Calculated properties

Compound	Space group	Functional	Remark	ΔHf [eV atom⁻¹]
tetragonal C1 Hf3 N2	I4/mmm	BEEF-vdW	-	-1.5
monoclinic Ag2 Ge1 Hg1 S3 Te1	Cm	revTPSS	doubtful: it includes the strain energy of another functional's geometry	-0.1
rhombohedral C4 Ge1 Si3 Sn2	R3m	DFT-r2SCAN	-	0.4
monoclinic Ag4 Sb1 Sn1	C2/m	OFR2	-	0.1
cubic Al1 F6 Sc1	Fm-3m	PET-MAD-S 1.6 (machine-learned potential)	-	-4.1
hexagonal manganese carbodiimide	P-6m2	PET-OMat-S (machine-learned potential)	-	-0.1
Zr3Ir6Fe2Co	C2/m	PET-OMat-S (machine-learned potential)	-	-0.5
tetragonal Ca1 N1 Sb1 Y2	P4/mmm	PET-MAD-S 1.6 (machine-learned potential)	-	-1.2
SrMgNI	P-6m2	PET-OMat-S (machine-learned potential)	-	-0.9
orthorhombic Ba1 Ge3 Si1 Sr3	Pmm2	DFT-r2SCAN	-	-0.7
monoclinic Mg3 Se1 Te3 Zn1	Cm	DFT-r2SCAN	-	-1.0
Au4SiP	R-3m	DFT-HSE06	-	0.2